DFT results

Q: What does rVV10 give for a neutral aluminum antisite on the arsenic site (AlAs) (next to 2 Al and 2 Ga) in ordered Ga0.75Al0.25As (Pmm2, No. 25) (32 atoms per supercell) (remark: doubtful: the moment doesn't fit the electron count, so bands are partly filled on this k-mesh)?
A: The M_tot per cell is 0.886 μB and the largest single-site spin moment (m_max) is 0.067 μB.

Q: What does mBEEF give for arsenic incorporated on the oxygen sublattice (AsO) (next to 2 Ge and 1 Si) in ordered Ge0.5Si0.5O2 (Cmmm, No. 65) (1 out of 32)?
A: The M_tot per cell is 1 μB and the largest single-site spin moment (m_max) is 0.421 μB.

Task: estimate the GGA-PBEsol result for manganese incorporated on the zinc sublattice (MnZn) (site 2 of 3) in Cd3HgZn3Te7 (Cm, No. 8) (1 out of 9).
Answer: M_tot per cell 5 μB and largest single-site spin moment (m_max) 4.217 μB

Q: What does r²SCAN+D4 give for Sb substituting for Se (14-fold site) in La4N2Se3 (C2/c) (1 in 12)?
A: The M_tot per cell is 1 μB and the largest single-site spin moment (m_max) is 0.456 μB.

Q: What does r²SCAN+rVV10 give for sulfur incorporated on the oxygen sublattice (SO) (site 1 of 4) in CoP2O7 (C2, No. 5) (1 out of 21)?
A: The M_tot per cell is 13 μB and the largest single-site spin moment (m_max) is 3.242 μB.

Q: What does rVV10 give for zirconium incorporated on the gallium sublattice (ZrGa) (site 1 of 2) in gamma-GaSe (1 out of 14)?
A: The M_tot per cell is 1 μB and the largest single-site spin moment (m_max) is 0.416 μB.

Q: What does r²SCAN+rVV10 give for phosphorus incorporated on the oxygen sublattice (PO) (site 1 of 2) in YLu2ScO6 (R3, No. 146) (1 out of 24)?
A: The M_tot per cell is 1 μB and the largest single-site spin moment (m_max) is 0.446 μB.

Task: estimate the r²SCAN-L result for a neutral gallium antisite on the nickel site (GaNi) in NiGaAlO4 (Imma, No. 74) (28 atoms per supercell) (remark: not the ground state; doubtful: the moment doesn't fit the electron count, so bands are partly filled on this k-mesh).
Answer: M_tot per cell 5.292 μB and largest single-site spin moment (m_max) 1.493 μB

Q: What does GGA-PBEsol give for iron incorporated on the copper sublattice (FeCu) in chalcopyrite CuAlS2 (1 out of 8)?
A: The M_tot per cell is 3 μB and the largest single-site spin moment (m_max) is 2.392 μB.

Task: estimate the HSE result for Pb substituting for Ga in KGaPo2 (I4/mcm) (1 in 8) (remark: doubtful).
Answer: M_tot per cell 1 μB

Q: What does r²SCAN+D3(BJ)-ATM give for a neutral gallium-site vacancy (VGa) in orthorhombic Ga2Se3 (Imm2, No. 44) (45 atoms per supercell) (remark: doubtful: the moment doesn't fit the electron count, so bands are partly filled on this k-mesh)?
A: The M_tot per cell is 2.044 μB and the largest single-site spin moment (m_max) is 0.657 μB.

Q: What does r²SCAN give for neutral interstitial phosphorus (P_i) in MgV2P2O10 (C2/m, No. 12) (30 atoms per supercell)?
A: The M_tot per cell is 7 μB and the largest single-site spin moment (m_max) is 1.962 μB.

Q: What does PBEsol+SOC give for neutral interstitial lanthanum (La_i) in LaNiO6At (P312, No. 149) (27 atoms per supercell)?
A: The M_tot per cell is 2.998 μB, the largest single-site spin moment (m_max) is 0.706 μB and the max. abs. orbital moment on a single atom is 0.074 μB.

Task: estimate the r²SCAN+D3(BJ) result for sulfur incorporated on the fluorine sublattice (SF) (site 3 of 3) in SrGaF5 (C2/c, No. 15) (1 out of 20).
Answer: M_tot per cell 1 μB and largest single-site spin moment (m_max) 0.637 μB

Task: estimate the GGA-PBEsol result for a neutral nitrogen-site vacancy (VN) (site 4 of 7) in In2Ga6N7As (P3m1, No. 156) (48 atoms per supercell) (remark: doubtful).
Answer: M_tot per cell 0.471 μB and largest single-site spin moment (m_max) 0.034 μB

Task: estimate the r²SCAN+rVV10 result for oxygen incorporated on the fluorine sublattice (OF) in NiS6F2 (C2/m, No. 12) (1 out of 8).
Answer: M_tot per cell 1 μB and largest single-site spin moment (m_max) 0.541 μB

Q: What does r²SCAN give for indium incorporated on the molybdenum sublattice (In_Mo) (site 1 of 2) in Mo2VSnS8 (P3m1, No. 156) (1 out of 6) (remark: doubtful)?
A: The M_tot per cell is 3.059 μB.

Task: estimate the GGA-PBEsol result for cobalt incorporated on the nickel sublattice (CoNi) (site 1 of 2) in Ni2CuAl (I-4m2, No. 119) (1 out of 16) (remark: doubtful).
Answer: M_tot per cell 0.467 μB and largest single-site spin moment (m_max) 0.357 μB

Task: estimate the GGA-PBEsol result for a neutral hydrogen-site vacancy (VH) in NaLiSiH6 (P312, No. 149) (72 atoms per supercell).
Answer: M_tot per cell 0.926 μB and largest single-site spin moment (m_max) 0.043 μB

Q: What does r²SCAN give for antimony incorporated on the silicon sublattice (SbSi) in reidite (ZrSiO4) (I4_1/a, No. 88) (1 out of 8)?
A: The M_tot per cell is 1 μB and the largest single-site spin moment (m_max) is 0.180 μB.

Q: What does r²SCAN+rVV10 give for platinum incorporated on the copper sublattice (PtCu) in CsCu3O2 (P-3m1, No. 164) (x_Pt = 11.1%) (remark: doubtful: the moment doesn't fit the electron count, so bands are partly filled on this k-mesh)?
A: The M_tot per cell is 0.825 μB and the largest single-site spin moment (m_max) is 0.221 μB.

Task: estimate the LDA result for a neutral Ca-on-In antisite (site 1 of 2) in CaIn2PbBr6 (R3) (30-atom cell).
Answer: M_tot per cell 1 μB and largest single-site spin moment (m_max) 0.437 μB

Q: What does r²SCAN+D4 give for As substituting for Te in Cd8S5SeTe2 (Pmm2) (1 in 4) (remark: doubtful)?
A: The M_tot per cell is 0.340 μB and the largest single-site spin moment (m_max) is 0.121 μB.

Q: What does TM give for silver incorporated on the magnesium sublattice (AgMg) in γ-Mg2GeO4 (1 out of 16)?
A: The M_tot per cell is 0.999 μB and the largest single-site spin moment (m_max) is 0.415 μB.

Task: estimate the GGA-PBEsol result for oxygen incorporated on the arsenic sublattice (OAs) (site 2 of 3) in In6PAs5 (R3, No. 146) (1 out of 20) (remark: doubtful).
Answer: M_tot per cell 0.497 μB and largest single-site spin moment (m_max) 0.014 μB

Q: What does r²SCAN+rVV10 give for indium incorporated on the zirconium sublattice (InZr) in ferroelectric orthorhombic ZrO2 (1 out of 8)?
A: The M_tot per cell is 1 μB.

Task: estimate the r²SCAN result for copper incorporated on the silicon sublattice (CuSi) (site 5 of 8) in 24R-SiC (R3m, No. 160) (x_Cu = 12.5%) (remark: doubtful).
Answer: M_tot per cell 0.120 μB and largest single-site spin moment (m_max) 0.042 μB

Q: What does AM05 give for a neutral zinc antisite on the titanium site (ZnTi) in ZnTiN2 (I-42d, No. 122) (40 atoms per supercell)?
A: The M_tot per cell is 2 μB and the largest single-site spin moment (m_max) is 0.238 μB.

Task: estimate the r²SCAN+rVV10 result for a neutral iron-site vacancy (VFe) in cryolite-type Na3FeF6 (40 atoms per supercell).
Answer: M_tot per cell 12 μB and largest single-site spin moment (m_max) 3.305 μB

Q: What does LDA give for Al substituting for Si in WMn2Si (P4/mmm) (1 in 8) (remark: doubtful)?
A: The M_tot per cell is 0.004 μB and the largest single-site spin moment (m_max) is 0.000 μB.

Task: estimate the r²SCAN result for oxygen incorporated on the nitrogen sublattice (ON) in Rb2TeN2 (C2/c, No. 15) (1 out of 12).
Answer: M_tot per cell 1 μB and largest single-site spin moment (m_max) 0.345 μB

Task: estimate the r²SCAN+rVV10 result for iron incorporated on the silicon sublattice (FeSi) in high-pressure clinoenstatite (MgSiO3) (C2/c, No. 15) (x_Fe = 25%).
Answer: M_tot per cell 4 μB and largest single-site spin moment (m_max) 3.040 μB